Crystal & Space group & Case & Method & Remark & Result \\
\hline
orthorhombic phosphoric anhydride & No. 43 & oxygen-site vacancy, 16b position, fractional coordinates 0.08, 0.31, 0.02 & r²SCAN with HSE06 band edges & further charges may be stable & (+2/0) thermodynamic transition level above the valence band edge 2.28 eV; (+2/0) thermodynamic transition level below the conduction band edge 5.34 eV \\
CsTa3O6(SeO3)2 & P-3m1 & Mo on Ta's site, site 2d at 1/3 2/3 0.3 & HSE & further charges may be stable & (+1/−2) thermodynamic transition level above the valence band edge 3.04 eV; (+1/−2) thermodynamic transition level below the conduction band edge 1.10 eV \\
orthorhombic La$_3$InO$_6$ & No. 36 & lanthanum interstitial & DD-RSH-CAM & - & (+3/+1) thermodynamic transition level above the valence band edge 3.91 eV; (+3/+1) thermodynamic transition level below the conduction band edge 1.53 eV \\
hexagonal CaCuP & No. 194 & phosphorus-site vacancy & r²SCAN with HSE06 band edges & further charges may be stable & (+1/0) thermodynamic transition level above the valence band edge 0.38 eV; (+1/0) thermodynamic transition level below the conduction band edge 0.03 eV \\
alpha-calcium pentafluoroaluminate & No. 15 & silicon atom occupying an aluminum lattice site & r²SCAN with HSE06 band edges & - & (+1/−1) thermodynamic transition level above the valence band edge 7.83 eV; (+1/−1) thermodynamic transition level below the conduction band edge 1.80 eV \\
CaCdSn2Se4 & P2/m & Sn vacancy, site 1f at 0 0.5 0.5 & HSE & - & (0/−1) thermodynamic transition level above the valence band edge 0.00 eV; (0/−1) thermodynamic transition level below the conduction band edge 0.27 eV; (−1/−2) thermodynamic transition level above the valence band edge 0.00 eV; (−1/−2) thermodynamic transition level below the conduction band edge 0.27 eV \\
trigonal CuScS$_2$ & No. 156 & copper interstitial & HSE & - & (+1/0) thermodynamic transition level above the valence band edge 1.86 eV; (+1/0) thermodynamic transition level below the conduction band edge 0.04 eV \\
trigonal MgCdSe$_2$ & No. 156 & interstitial hydrogen & r²SCAN+rVV10 with HSE06 band edges & - & (+1/−1) thermodynamic transition level above the valence band edge 1.60 eV; (+1/−1) thermodynamic transition level below the conduction band edge 0.76 eV \\